Simulation summary

LiKTe (P6₃/mmc, hexagonal) was studied in PET-OMAD-S (machine-learned potential), where its shear modulus (Hill average) equals 12.89 GPa, its Young's modulus (Hill average) equals 30.76 GPa, its elastic constant C11 equals 42.40 GPa, its elastic constant C12 equals 10.03 GPa, its elastic constant C13 equals 9.48 GPa and its elastic constant C33 equals 18.75 GPa.
Within BEEF-vdW, Al₄Ni₃Y (Im-3m, cubic) (remark: doubtful: the cell and its end members may not have kept one structure) is found to have an energy of mixing from YAl and NiAl in the Pm-3m structure of 511.8 meV/atom.
Ga₆Se₅S (P3m1, trigonal) (under 3 GPa) was studied in HSE06+D3(BJ), where its volume equals 21.6 Å³ per atom.
Within MACE-MPA-0 (machine-learned potential), ordered In₁.₅Al₀.₅O₃ (P-6m2, hexagonal) (ε_[11-20] = +1.6%, uniaxial) is found to have a volume of 12.7 Å³ per atom.